Relaxed structures from a DFT study of these cases:
- bis(hexafluoroacetylacetonato)copper adsorbed on amorphous Si3N4 with 4.3 NH2 and 4.3 NH per nm²
- the reaction N-H* + Cu(hfac)2 → N-Cu(hfac)* + Hhfac (Cu(hfac)2 = bis(hexafluoroacetylacetonato)copper) on amorphous Si3N4 with 4.3 NH2 and 4.3 NH per nm²

They can include metastable forms and reference structures, such as a clean host or a free molecule. Learned potentials proposed many of the starting structures, and made any amorphous part.

A slab (C10CuF12H58N92O4Si62, net moment 1 μB), relaxed in r2SCAN+rVV10 with the first 78 atoms held:
239
Lattice="14.8504 0 0 -0.2059 15.6823 0 0 0 32.5" pbc="T T F"
H 13.02 4.703 6
H 5.492 12.544 6
H 11.577 2.737 6.169
H 2.224 5.796 6.18
H 4.048 10.578 6.169
H 9.546 13.637 6.18
H 4.895 0.087 6.398
H 6.408 2.757 6.418
H 12.217 7.928 6.398
H 13.73 10.598 6.418
H 0.223 4.558 6.589
H 7.545 12.399 6.589
H 4.157 3.87 6.727
H 11.479 11.711 6.727
H 0.017 7.137 6.786
H 7.34 14.978 6.786
Si 12.192 3.86 6.898
Si 4.664 11.701 6.898
H 9.923 7.277 7.009
H 2.395 15.118 7.009
H 13.265 0.943 7.178
H 5.736 8.784 7.178
N 12.342 7.451 7.282
N 4.814 15.292 7.282
H 1.965 1.413 7.474
N 8.97 2.868 7.483
N 0.587 4.529 7.536
Si 2.178 5.07 7.478
H 9.287 9.254 7.474
N 1.441 10.709 7.483
N 7.909 12.37 7.536
Si 9.501 12.911 7.478
N 3.631 4.099 7.553
H 8.647 6.42 7.608
H 5.314 6.986 7.606
N 10.953 11.94 7.553
H 1.118 14.262 7.608
H 12.636 14.827 7.606
Si 7.124 2.7 7.714
N 10.98 4.927 7.706
Si 14.446 10.541 7.714
N 3.452 12.768 7.706
N 5.484 6.014 7.828
N 12.807 13.855 7.828
Si 10.975 6.671 7.867
Si 13.918 7.426 7.882
Si 3.447 14.512 7.867
Si 6.389 15.267 7.882
N 8.33 5.551 8.019
N 0.802 13.392 8.019
N 13.073 3.293 8.276
N 5.545 11.134 8.276
N 2.119 1.667 8.433
Si 9.514 4.366 8.401
N 9.441 9.508 8.433
Si 1.986 12.207 8.401
N 6.909 1.189 8.522
Si 13.011 1.568 8.501
N 14.232 9.03 8.522
Si 5.483 9.41 8.501
Si 4.238 5.205 8.708
Si 11.56 13.046 8.708
Si 14.318 4.451 8.774
Si 6.811 5.541 8.783
N 2.79 6.118 8.84
Si 6.79 12.292 8.774
Si 14.133 13.382 8.783
N 10.112 13.959 8.84
Si 9.845 1.893 8.914
N 6.641 3.792 8.904
Si 2.317 9.734 8.914
N 13.964 11.633 8.904
N 11.346 1.037 8.985
N 3.818 8.878 8.985
N 14.023 6.166 9.137
N 6.495 14.007 9.137
N 10.729 7.092 9.543
N 3.201 14.934 9.543
Si 3.138 1.029 9.629
N 14.388 1.168 9.56
Si 0.961 2.195 9.617
Si 10.462 8.86 9.629
N 6.865 9.005 9.552
Si 8.284 10.036 9.609
N 9.863 3.393 9.789
Si 2.899 7.544 9.837
N 2.324 11.233 9.785
Si 10.226 15.389 9.838
N 9.026 0.707 9.887
N 1.5 8.55 9.888
N 4.622 1.687 10.001
Si 5.545 3.095 10.042
N 0.45 3.794 9.997
N 11.937 9.531 10.002
Si 12.866 10.939 10.037
N 7.772 11.629 9.991
Si 7.383 1.087 10.218
Si 14.706 8.926 10.216
N 4.68 4.537 10.345
N 6.432 6.374 10.318
N 11.999 12.375 10.343
N 13.744 14.225 10.316
N 2.149 1.87 10.808
Si 13.8 6.338 10.823
N 9.46 9.7 10.819
Si 6.263 14.189 10.825
Si 14.514 0.031 10.899
Si 6.996 7.86 10.875
N 6.796 2.488 11.094
Si 11.028 6.254 11.099
N 14.101 10.319 11.098
Si 3.485 14.101 11.107
N 13.684 7.949 11.245
N 6.351 0.116 11.251
N 12.507 5.321 11.264
N 4.975 13.166 11.281
Si 2.633 11.255 11.443
Si 10.187 3.42 11.455
Si 5.723 5.361 11.517
N 3.511 7.376 11.462
Si 13.042 13.212 11.513
N 10.844 15.22 11.454
Si 4.922 1.014 11.618
Si 0.703 4.338 11.625
N 0.392 5.974 11.598
N 8.431 7.327 11.626
Si 12.269 8.86 11.614
Si 8.031 12.195 11.605
N 7.698 13.817 11.599
N 0.902 15.147 11.616
N 11.714 2.67 11.839
N 9.946 5.103 11.758
N 4.16 10.496 11.808
N 2.423 12.929 11.771
N 11.091 7.673 12.136
N 3.546 15.512 12.148
N 2.31 4.333 12.245
N 6.147 8.58 12.231
Si 10.053 10.549 12.218
N 9.636 12.19 12.206
N 13.692 0.745 12.265
Si 11.941 0.954 12.282
Si 2.691 2.664 12.265
Si 4.391 8.785 12.265
Si 12.741 3.988 12.41
N 7.162 4.752 12.387
Si 8.514 5.787 12.436
Si 5.186 11.795 12.375
N 14.483 12.591 12.376
Si 0.983 13.625 12.435
N 9.087 2.65 12.514
Si 7.45 3.062 12.549
H 0.519 6.457 12.482
N 1.543 10.474 12.5
N 6.857 11.298 12.547
Si 10.429 13.79 12.544
H 7.884 14.3 12.477
N 4.344 2.343 12.582
N 14.403 3.458 12.58
Si 3.1 5.925 12.551
N 11.67 10.181 12.58
Si -0.092 10.907 12.552
Si 2.14 0.117 12.848
Si 9.503 7.947 12.842
N 4.757 5.675 12.9
N 12.075 13.505 12.894
Si 7.142 9.716 13.123
Si 14.695 1.878 13.233
H 9.503 2.073 13.238
H 1.952 9.913 13.238
N 1.624 1.703 13.318
N 8.947 9.574 13.298
H 4.791 2.568 13.465
H 12.111 10.427 13.46
H 5.086 5.191 13.723
H 12.417 13.078 13.742
N 2.144 6.502 13.841
N 9.409 14.331 13.794
N 11.333 0.928 13.91
N 12.33 4.603 13.95
N 8.979 6.663 13.88
N 3.857 8.823 13.916
N 1.46 14.484 13.882
N 6.755 2.481 14.031
N 14.075 10.344 14.03
N 4.758 12.11 14.026
H 11.506 5.165 14.091
H 6.887 1.497 14.239
H 2.222 7.443 14.191
H 3.858 12.549 14.177
H 9.508 15.245 14.207
H 14.217 9.387 14.325
H 11.576 0.098 14.44
H 11.706 1.721 14.424
H 1.638 5.867 14.437
H 4.067 9.713 14.358
H 9.031 13.63 14.417
H 4.14 8.06 14.517
H 5.472 12.622 14.537
H 9.506 6.338 14.678
H 1.993 14.115 14.655
N 14.053 1.807 14.834
H 7.026 3.011 14.85
H 12.618 4.119 14.786
H 14.141 10.961 14.827
N 6.875 9.577 14.865
H 13.876 0.866 15.164
H 6.622 8.654 15.201
Cu 8.837 10.026 15.257
H 6.282 10.284 15.29
O 10.381 11.371 15.35
H 14.645 2.266 15.516
O 10.528 8.548 15.487
O 7.639 12.29 15.568
F 13.408 7.528 15.659
F 6.675 14.715 15.678
F 13.111 12.807 15.89
C 11.503 8.821 16.206
C 11.331 11.251 16.164
F 11.174 13.62 16.418
F 11.742 6.476 16.565
C 12.412 7.63 16.574
C 11.978 12.576 16.614
C 11.915 10.087 16.651
C 7.79 12.844 16.663
C 7.434 14.354 16.724
F 8.55 15.111 16.69
O 8.652 10.024 17.181
H 12.735 10.161 17.351
F 12.993 7.765 17.775
F 6.765 14.681 17.841
C 8.253 12.291 17.875
F 12.339 12.559 17.902
C 8.598 10.956 18.029
H 8.292 12.927 18.746
F 10.13 9.837 19.449
C 8.943 10.459 19.444
F 8.016 9.576 19.852
F 8.995 11.442 20.355

A slab (C10CuF12H58N92O4Si62, net moment 1 μB), relaxed in r2SCAN+rVV10 with the first 78 atoms held:
239
Lattice="14.8504 0 0 -0.2059 15.6823 0 0 0 32.5" pbc="T T F"
H 13.02 4.703 6
H 5.492 12.544 6
H 11.577 2.737 6.169
H 2.224 5.796 6.18
H 4.048 10.578 6.169
H 9.546 13.637 6.18
H 4.895 0.087 6.398
H 6.408 2.757 6.418
H 12.217 7.928 6.398
H 13.73 10.598 6.418
H 0.223 4.558 6.589
H 7.545 12.399 6.589
H 4.157 3.87 6.727
H 11.479 11.711 6.727
H 0.017 7.137 6.786
H 7.34 14.978 6.786
Si 12.192 3.86 6.898
Si 4.664 11.701 6.898
H 9.923 7.277 7.009
H 2.395 15.118 7.009
H 13.265 0.943 7.178
H 5.736 8.784 7.178
N 12.342 7.451 7.282
N 4.814 15.292 7.282
H 1.965 1.413 7.474
N 8.97 2.868 7.483
N 0.587 4.529 7.536
Si 2.178 5.07 7.478
H 9.287 9.254 7.474
N 1.441 10.709 7.483
N 7.909 12.37 7.536
Si 9.501 12.911 7.478
N 3.631 4.099 7.553
H 8.647 6.42 7.608
H 5.314 6.986 7.606
N 10.953 11.94 7.553
H 1.118 14.262 7.608
H 12.636 14.827 7.606
Si 7.124 2.7 7.714
N 10.98 4.927 7.706
Si 14.446 10.541 7.714
N 3.452 12.768 7.706
N 5.484 6.014 7.828
N 12.807 13.855 7.828
Si 10.975 6.671 7.867
Si 13.918 7.426 7.882
Si 3.447 14.512 7.867
Si 6.389 15.267 7.882
N 8.33 5.551 8.019
N 0.802 13.392 8.019
N 13.073 3.293 8.276
N 5.545 11.134 8.276
N 2.119 1.667 8.433
Si 9.514 4.366 8.401
N 9.441 9.508 8.433
Si 1.986 12.207 8.401
N 6.909 1.189 8.522
Si 13.011 1.568 8.501
N 14.232 9.03 8.522
Si 5.483 9.41 8.501
Si 4.238 5.205 8.708
Si 11.56 13.046 8.708
Si 14.318 4.451 8.774
Si 6.811 5.541 8.783
N 2.79 6.118 8.84
Si 6.79 12.292 8.774
Si 14.133 13.382 8.783
N 10.112 13.959 8.84
Si 9.845 1.893 8.914
N 6.641 3.792 8.904
Si 2.317 9.734 8.914
N 13.964 11.633 8.904
N 11.346 1.037 8.985
N 3.818 8.878 8.985
N 14.023 6.166 9.137
N 6.495 14.007 9.137
N 10.729 7.092 9.543
N 3.201 14.934 9.543
Si 3.14 1.027 9.628
N 14.387 1.171 9.558
Si 0.964 2.195 9.616
Si 10.462 8.867 9.627
N 6.861 9.01 9.557
Si 8.285 10.035 9.615
N 9.86 3.39 9.79
Si 2.902 7.545 9.84
N 2.334 11.231 9.786
Si 10.224 15.387 9.836
N 9.028 0.709 9.89
N 1.5 8.551 9.893
N 4.623 1.685 9.991
Si 5.541 3.098 10.039
N 0.452 3.792 9.994
N 11.947 9.524 9.999
Si 12.866 10.936 10.041
N 7.766 11.63 10
Si 7.383 1.087 10.218
Si 14.704 8.926 10.218
N 4.677 4.536 10.343
N 6.415 6.391 10.314
N 12 12.375 10.342
N 13.738 14.23 10.313
N 2.147 1.864 10.812
Si 13.798 6.344 10.823
N 9.472 9.709 10.806
Si 6.278 14.185 10.823
Si 14.506 0.036 10.89
Si 6.985 7.876 10.894
N 6.779 2.48 11.102
Si 11.02 6.257 11.1
N 14.114 10.326 11.097
Si 3.506 14.1 11.096
N 6.36 0.11 11.249
N 12.507 5.324 11.267
N 13.679 7.953 11.254
N 4.988 13.166 11.276
Si 2.655 11.257 11.447
Si 10.177 3.413 11.455
Si 5.719 5.373 11.51
N 3.516 7.373 11.462
Si 13.04 13.213 11.508
N 10.843 15.208 11.454
Si 4.937 1.021 11.609
Si 0.706 4.343 11.617
N 0.394 5.976 11.591
N 8.426 7.313 11.614
Si 12.248 8.852 11.616
Si 8.025 12.183 11.623
N 7.721 13.818 11.592
N 0.89 15.158 11.61
N 2.43 12.937 11.747
N 11.705 2.661 11.841
N 9.951 5.094 11.76
N 4.179 10.509 11.839
N 11.074 7.671 12.141
N 3.556 15.513 12.134
N 2.308 4.329 12.241
N 9.632 12.17 12.237
N 13.691 0.745 12.264
Si 11.939 0.946 12.276
Si 2.696 2.665 12.264
N 6.161 8.597 12.259
Si 4.412 8.79 12.276
Si 10.016 10.506 12.258
Si 12.737 3.985 12.398
N 7.164 4.758 12.364
Si 8.516 5.786 12.423
Si 5.208 11.826 12.405
N 14.487 12.601 12.367
Si 0.992 13.627 12.4
N 9.074 2.646 12.516
Si 3.103 5.924 12.546
H 0.531 6.457 12.475
N 1.556 10.505 12.522
Si -0.084 10.917 12.545
Si 10.425 13.763 12.532
H 7.868 14.303 12.473
N 4.339 2.331 12.58
Si 7.436 3.074 12.552
N 14.402 3.463 12.572
N 11.664 10.177 12.583
N 6.87 11.317 12.597
Si 2.154 0.115 12.817
Si 9.464 7.961 12.841
N 4.754 5.663 12.901
N 12.074 13.499 12.898
Si 14.69 1.884 13.22
H 9.48 2.07 13.245
Si 7.17 9.723 13.228
H 1.963 9.902 13.228
N 1.623 1.692 13.323
N 8.945 9.549 13.314
H 4.816 2.599 13.435
H 12.125 10.444 13.447
H 5.079 5.163 13.717
H 12.405 13.012 13.719
N 2.128 6.478 13.836
N 9.435 14.334 13.809
N 11.347 0.902 13.909
N 8.992 6.644 13.876
N 3.813 8.769 13.911
N 1.522 14.455 13.86
N 6.716 2.559 14.035
N 12.315 4.591 13.952
H 11.417 5.042 14.05
N 14.065 10.371 14.038
N 4.752 12.389 13.989
H 3.757 12.518 14.131
H 2.185 7.416 14.199
H 9.567 15.267 14.172
H 6.792 1.593 14.33
H 14.155 9.385 14.255
H 11.641 0.078 14.422
H 11.711 1.701 14.418
H 1.653 5.818 14.431
H 4.062 7.935 14.432
H 4.181 9.561 14.427
H 2.223 14.006 14.432
H 9.041 13.67 14.457
H 9.539 6.268 14.636
H 5.11 11.8 14.734
N 14.022 1.853 14.816
H 6.919 3.147 14.832
H 12.527 4.01 14.751
N 6.554 9.632 14.843
H 14.367 10.903 14.845
H 6.279 8.699 15.122
H 13.909 0.928 15.211
F 3.637 3.467 15.263
H 14.548 2.421 15.468
H 7.233 9.959 15.52
F 8.9 1.227 15.813
O 4.267 0.929 15.891
O 6.452 15.572 16.129
C 3.118 1.338 16.219
Cu 4.687 14.827 16.233
C 3.003 2.87 16.274
F 1.733 3.302 16.278
F 0.581 12.916 16.366
O 2.922 14.151 16.506
C 2.024 0.579 16.613
C 7.478 15.039 16.632
F 14.358 14.762 16.742
C 1.897 14.876 16.658
C 8.872 0.32 16.788
H 1.082 1.063 16.805
F 9.845 15.362 16.806
O 5.318 13.149 16.931
C 0.631 14.081 17.013
C 7.613 13.753 17.14
C 6.504 12.914 17.262
F 3.574 3.296 17.416
H 8.571 13.424 17.513
F 7.868 10.983 17.564
F 5.724 10.721 17.754
F 8.746 0.974 17.956
C 6.723 11.565 17.972
F 0.632 13.817 18.333
F 6.825 11.766 19.297

A slab (H56N92Si62), relaxed in r2SCAN+rVV10 with the first 78 atoms held:
210
Lattice="14.8504 0 0 -0.2059 15.6823 0 0 0 32.5" pbc="T T F"
H 13.02 4.703 6
H 5.492 12.544 6
H 11.577 2.737 6.169
H 2.224 5.796 6.18
H 4.048 10.578 6.169
H 9.546 13.637 6.18
H 4.895 0.087 6.398
H 6.408 2.757 6.418
H 12.217 7.928 6.398
H 13.73 10.598 6.418
H 0.223 4.558 6.589
H 7.545 12.399 6.589
H 4.157 3.87 6.727
H 11.479 11.711 6.727
H 0.017 7.137 6.786
H 7.34 14.978 6.786
Si 12.192 3.86 6.898
Si 4.664 11.701 6.898
H 9.923 7.277 7.009
H 2.395 15.118 7.009
H 13.265 0.943 7.178
H 5.736 8.784 7.178
N 12.342 7.451 7.282
N 4.814 15.292 7.282
H 1.965 1.413 7.474
N 8.97 2.868 7.483
N 0.587 4.529 7.536
Si 2.178 5.07 7.478
H 9.287 9.254 7.474
N 1.441 10.709 7.483
N 7.909 12.37 7.536
Si 9.501 12.911 7.478
N 3.631 4.099 7.553
H 8.647 6.42 7.608
H 5.314 6.986 7.606
N 10.953 11.94 7.553
H 1.118 14.262 7.608
H 12.636 14.827 7.606
Si 7.124 2.7 7.714
N 10.98 4.927 7.706
Si 14.446 10.541 7.714
N 3.452 12.768 7.706
N 5.484 6.014 7.828
N 12.807 13.855 7.828
Si 10.975 6.671 7.867
Si 13.918 7.426 7.882
Si 3.447 14.512 7.867
Si 6.389 15.267 7.882
N 8.33 5.551 8.019
N 0.802 13.392 8.019
N 13.073 3.293 8.276
N 5.545 11.134 8.276
N 2.119 1.667 8.433
Si 9.514 4.366 8.401
N 9.441 9.508 8.433
Si 1.986 12.207 8.401
N 6.909 1.189 8.522
Si 13.011 1.568 8.501
N 14.232 9.03 8.522
Si 5.483 9.41 8.501
Si 4.238 5.205 8.708
Si 11.56 13.046 8.708
Si 14.318 4.451 8.774
Si 6.811 5.541 8.783
N 2.79 6.118 8.84
Si 6.79 12.292 8.774
Si 14.133 13.382 8.783
N 10.112 13.959 8.84
Si 9.845 1.893 8.914
N 6.641 3.792 8.904
Si 2.317 9.734 8.914
N 13.964 11.633 8.904
N 11.346 1.037 8.985
N 3.818 8.878 8.985
N 14.023 6.166 9.137
N 6.495 14.007 9.137
N 10.729 7.092 9.543
N 3.201 14.934 9.543
Si 3.139 1.028 9.628
N 14.389 1.168 9.56
Si 0.963 2.195 9.616
Si 10.46 8.867 9.628
N 6.859 9.01 9.559
Si 8.284 10.034 9.615
N 9.863 3.39 9.787
Si 2.906 7.546 9.84
N 2.324 11.234 9.784
Si 10.224 15.386 9.838
N 9.028 0.708 9.89
N 1.502 8.552 9.897
N 4.624 1.684 9.998
Si 5.543 3.097 10.04
N 0.45 3.792 9.996
N 11.944 9.525 9.998
Si 12.865 10.936 10.04
N 7.771 11.632 9.996
Si 7.383 1.084 10.216
Si 14.704 8.925 10.216
N 4.679 4.535 10.344
N 6.42 6.392 10.317
N 12 12.376 10.344
N 13.743 14.227 10.317
N 2.15 1.868 10.808
Si 13.8 6.344 10.824
N 9.47 9.707 10.807
Si 6.277 14.184 10.824
Si 14.515 0.032 10.896
Si 6.989 7.88 10.905
N 6.789 2.481 11.095
Si 11.023 6.256 11.099
N 14.113 10.325 11.093
Si 3.497 14.1 11.104
N 6.358 0.111 11.255
N 12.51 5.322 11.267
N 13.679 7.954 11.253
N 4.988 13.168 11.289
Si 10.187 3.413 11.45
Si 2.644 11.255 11.441
Si 5.723 5.372 11.51
N 3.529 7.372 11.457
Si 13.042 13.211 11.511
N 10.84 15.208 11.459
Si 4.929 1.016 11.615
Si 0.708 4.345 11.621
N 0.394 5.978 11.595
N 8.43 7.302 11.613
Si 12.246 8.852 11.613
Si 8.026 12.184 11.617
N 7.727 13.821 11.584
N 0.901 15.15 11.616
N 11.713 2.66 11.835
N 9.957 5.09 11.76
N 4.167 10.492 11.795
N 2.427 12.933 11.76
N 11.077 7.667 12.141
N 3.552 15.512 12.146
N 2.312 4.335 12.243
N 9.628 12.166 12.242
N 13.693 0.745 12.266
Si 11.942 0.945 12.275
Si 2.693 2.668 12.262
N 6.178 8.609 12.273
Si 4.432 8.788 12.273
Si 10.011 10.498 12.265
Si 12.741 3.983 12.398
N 7.165 4.75 12.373
Si 8.52 5.779 12.424
Si 5.197 11.781 12.371
N 14.485 12.595 12.379
Si 0.991 13.625 12.426
N 9.085 2.643 12.51
Si 7.449 3.068 12.539
Si 3.111 5.931 12.544
H 0.541 6.464 12.475
N 1.555 10.512 12.531
Si -0.09 10.91 12.544
Si 10.424 13.76 12.538
H 7.884 14.308 12.462
N 4.342 2.338 12.584
N 14.403 3.463 12.578
N 11.663 10.178 12.58
N 6.861 11.321 12.578
Si 2.145 0.119 12.839
Si 9.466 7.95 12.837
N 4.761 5.668 12.9
N 12.075 13.501 12.901
Si 14.698 1.883 13.223
H 9.498 2.066 13.234
H 1.935 9.838 13.184
N 1.623 1.703 13.316
N 8.95 9.529 13.316
Si 7.188 9.755 13.275
H 4.801 2.593 13.451
H 12.108 10.418 13.46
H 5.098 5.196 13.727
H 12.401 12.998 13.715
N 2.134 6.511 13.823
N 9.437 14.322 13.823
N 11.347 0.913 13.914
N 8.999 6.634 13.878
N 3.83 8.812 13.909
N 1.472 14.482 13.879
N 6.757 2.504 14.033
N 12.319 4.578 13.956
N 14.062 10.327 14.026
N 4.669 12.101 14.003
H 11.407 4.997 14.07
H 3.734 12.485 14.068
H 2.311 7.428 14.21
H 14.146 9.333 14.205
H 9.55 15.248 14.205
H 6.912 1.529 14.262
H 3.995 9.73 14.314
H 11.633 0.077 14.413
H 11.75 1.695 14.421
H 1.7 5.858 14.455
H 4.258 8.121 14.515
H 5.297 12.694 14.533
H 9.033 13.649 14.455
H 9.565 6.256 14.623
H 2.045 14.103 14.618
N 14.054 1.819 14.832
H 7.016 3.064 14.835
H 12.568 4.006 14.751
H 14.376 10.825 14.85
N 6.721 9.794 14.915
H 13.935 0.872 15.172
H 5.856 10.241 15.176
H 14.648 2.305 15.494
H 6.951 9.014 15.512

A slab (H56N92Si62), relaxed in r2SCAN+rVV10 with the first 78 atoms held:
210
Lattice="14.8504 0 0 -0.2059 15.6823 0 0 0 32.5" pbc="T T F"
H 13.02 4.703 6
H 5.492 12.544 6
H 11.577 2.737 6.169
H 2.224 5.796 6.18
H 4.048 10.578 6.169
H 9.546 13.637 6.18
H 4.895 0.087 6.398
H 6.408 2.757 6.418
H 12.217 7.928 6.398
H 13.73 10.598 6.418
H 0.223 4.558 6.589
H 7.545 12.399 6.589
H 4.157 3.87 6.727
H 11.479 11.711 6.727
H 0.017 7.137 6.786
H 7.34 14.978 6.786
Si 12.192 3.86 6.898
Si 4.664 11.701 6.898
H 9.923 7.277 7.009
H 2.395 15.118 7.009
H 13.265 0.943 7.178
H 5.736 8.784 7.178
N 12.342 7.451 7.282
N 4.814 15.292 7.282
H 1.965 1.413 7.474
N 8.97 2.868 7.483
N 0.587 4.529 7.536
Si 2.178 5.07 7.478
H 9.287 9.254 7.474
N 1.441 10.709 7.483
N 7.909 12.37 7.536
Si 9.501 12.911 7.478
N 3.631 4.099 7.553
H 8.647 6.42 7.608
H 5.314 6.986 7.606
N 10.953 11.94 7.553
H 1.118 14.262 7.608
H 12.636 14.827 7.606
Si 7.124 2.7 7.714
N 10.98 4.927 7.706
Si 14.446 10.541 7.714
N 3.452 12.768 7.706
N 5.484 6.014 7.828
N 12.807 13.855 7.828
Si 10.975 6.671 7.867
Si 13.918 7.426 7.882
Si 3.447 14.512 7.867
Si 6.389 15.267 7.882
N 8.33 5.551 8.019
N 0.802 13.392 8.019
N 13.073 3.293 8.276
N 5.545 11.134 8.276
N 2.119 1.667 8.433
Si 9.514 4.366 8.401
N 9.441 9.508 8.433
Si 1.986 12.207 8.401
N 6.909 1.189 8.522
Si 13.011 1.568 8.501
N 14.232 9.03 8.522
Si 5.483 9.41 8.501
Si 4.238 5.205 8.708
Si 11.56 13.046 8.708
Si 14.318 4.451 8.774
Si 6.811 5.541 8.783
N 2.79 6.118 8.84
Si 6.79 12.292 8.774
Si 14.133 13.382 8.783
N 10.112 13.959 8.84
Si 9.845 1.893 8.914
N 6.641 3.792 8.904
Si 2.317 9.734 8.914
N 13.964 11.633 8.904
N 11.346 1.037 8.985
N 3.818 8.878 8.985
N 14.023 6.166 9.137
N 6.495 14.007 9.137
N 10.729 7.092 9.543
N 3.201 14.934 9.543
Si 3.139 1.027 9.628
N 14.388 1.168 9.56
Si 0.962 2.193 9.616
Si 10.461 8.867 9.628
N 6.86 9.009 9.56
Si 8.285 10.035 9.615
N 9.862 3.391 9.788
Si 2.902 7.545 9.838
N 2.335 11.232 9.788
Si 10.224 15.386 9.838
N 9.027 0.709 9.89
N 1.5 8.55 9.891
N 4.623 1.684 9.999
Si 5.543 3.095 10.039
N 0.448 3.791 9.996
N 11.945 9.524 9.998
Si 12.865 10.936 10.039
N 7.771 11.632 9.995
Si 7.382 1.084 10.216
Si 14.705 8.926 10.216
N 4.678 4.534 10.344
N 6.42 6.385 10.316
N 12 12.375 10.343
N 13.742 14.227 10.316
N 2.149 1.866 10.808
Si 13.798 6.344 10.823
N 9.47 9.706 10.807
Si 6.269 14.185 10.822
Si 14.513 0.032 10.897
Si 6.985 7.873 10.896
N 6.79 2.483 11.094
Si 11.022 6.259 11.101
N 14.112 10.325 11.094
Si 3.493 14.1 11.1
N 6.357 0.112 11.254
N 12.507 5.325 11.269
N 13.679 7.953 11.254
N 4.979 13.166 11.269
Si 10.185 3.417 11.45
Si 5.721 5.369 11.511
N 3.518 7.37 11.458
Si 2.656 11.258 11.452
Si 13.042 13.21 11.511
N 10.839 15.211 11.458
Si 4.926 1.013 11.615
Si 0.704 4.342 11.619
N 0.393 5.976 11.591
N 8.426 7.31 11.618
Si 12.248 8.854 11.614
Si 8.027 12.182 11.618
N 7.714 13.816 11.591
N 0.897 15.151 11.616
N 11.711 2.663 11.833
N 9.953 5.094 11.76
N 4.182 10.506 11.84
N 2.423 12.936 11.759
N 11.075 7.672 12.142
N 3.547 15.512 12.143
N 2.308 4.331 12.239
N 9.63 12.171 12.239
N 13.689 0.746 12.265
Si 11.938 0.947 12.274
Si 2.692 2.665 12.261
N 6.162 8.587 12.264
Si 4.412 8.789 12.275
Si 10.014 10.505 12.26
Si 12.738 3.984 12.398
N 7.163 4.753 12.378
Si 8.518 5.784 12.426
Si 5.212 11.827 12.401
N 14.485 12.594 12.378
Si 0.989 13.625 12.426
N 9.085 2.651 12.515
Si 7.448 3.069 12.54
Si 3.103 5.924 12.54
H 0.531 6.462 12.471
N 1.555 10.493 12.516
Si -0.083 10.91 12.541
Si 10.424 13.764 12.54
H 7.85 14.301 12.471
N 4.341 2.338 12.583
N 14.401 3.464 12.579
N 11.662 10.178 12.582
N 6.874 11.304 12.578
Si 2.142 0.118 12.84
Si 9.466 7.959 12.841
N 4.754 5.663 12.899
N 12.075 13.503 12.899
Si 14.695 1.882 13.223
H 9.499 2.064 13.231
Si 7.168 9.723 13.222
H 1.966 9.903 13.23
N 1.621 1.704 13.316
N 8.944 9.544 13.315
H 12.12 10.439 13.449
H 4.798 2.594 13.452
H 5.082 5.173 13.719
H 12.404 13.014 13.719
N 2.135 6.477 13.837
N 9.459 14.314 13.84
N 11.33 0.922 13.907
N 8.996 6.641 13.88
N 3.811 8.758 13.91
N 1.466 14.483 13.879
N 6.751 2.5 14.031
N 12.315 4.577 13.958
N 14.066 10.342 14.029
N 4.797 12.433 13.958
H 11.4 4.987 14.071
H 3.9 12.882 14.064
H 6.863 1.514 14.235
H 2.181 7.42 14.19
H 14.15 9.352 14.225
H 9.488 15.259 14.187
H 11.579 0.08 14.415
H 11.738 1.698 14.42
H 1.619 5.827 14.405
H 4.069 7.917 14.415
H 4.214 9.536 14.423
H 8.924 13.666 14.393
H 9.562 6.264 14.626
H 2.026 14.105 14.629
H 12.564 3.999 14.749
N 14.05 1.814 14.831
H 7.047 3.027 14.843
N 6.522 9.656 14.829
H 14.372 10.857 14.845
H 5.022 11.856 14.756
H 13.915 0.866 15.161
H 6.383 8.71 15.161
H 14.649 2.285 15.499
H 7.115 10.132 15.5
